Computed values

A Ru atom (in C8H10O2Ru; bonded to 6 C, and to 3 Ta of the surface) of the adsorbed product of the step Ru(dmbd)(CO)3 → Ru(dmbd)(CO)2* + CO* (dmbd = 2,3-dimethylbutadiene) on adsorbate-free Ta (110) facet (coverage 0.81 per nm²) was studied in r2SCAN ΔSCF on r2SCAN+rVV10 geometries (remark: not checked against measurements; the product may have lower forms; less sure for a transition metal in a compound), where its core-level Ru 3d5/2 binding-energy shift (relative to Ru bonded to 7 C in gaseous Ru(dmbd)(CO)3, after adding the adsorbate-free surface's work function) equals -2.45 eV, its initial-state part of the Ru 3d5/2 shift (relative to Ru bonded to 7 C in gaseous Ru(dmbd)(CO)3, after adding the adsorbate-free surface's work function) equals 0.18 eV and its final-state (screening) part of the Ru 3d5/2 shift (relative to Ru bonded to 7 C in gaseous Ru(dmbd)(CO)3, after adding the adsorbate-free surface's work function) equals -2.63 eV.

Within PBEsol ΔSCF on r2SCAN+rVV10 geometries, a surface Ru atom (bonded to 6 Al and 4 Ru, and to Ru of the adsorbate; level with the adsorbate-free surface's top heavy atom) beside intact adsorbed RuCp2 on clean RuAl(110) surface (coverage 1.00 per nm²) (remark: its lab check passed, but had no case like this; partly dissociated, with a bond stretched by over 18%; at best metastable, as a reacted form is lower) is found to have a ΔBE(Ru 3d5/2) vs. the substrate peak of 0.18 eV.